Simulation summary

We ran GGA-PBEsol on MgS4Te2Zn5 (space group R3) and found that its harmonic average of the effective mass of holes over crystal directions is 0.339 m0, its polycrystalline shear modulus in the Voigt-Reuss-Hill approximation is 26.15 GPa, its aggregate Young's modulus Y (VRH) is 68.93 GPa, its elastic modulus C11 is 101.1 GPa and its elastic modulus C12 is 47.98 GPa.

We ran mBJ on HgK2SiTe4 (space group I-42m) (-0.75% uniaxial strain along [001]) and found that its harmonic average of the effective mass of holes over crystal directions is 0.917 m0.

We ran rVV10 on C4H9N (space group P21/c) (remark: doubtful) and found that its harmonic average of the effective mass of holes over crystal directions is 3.077 m0.

We ran rVV10 on C18H8N4O2 (space group C2/m) (+1% uniaxial strain along [100]) (remark: doubtful) and found that its harmonic average of the effective mass of holes over crystal directions is 1.856 m0.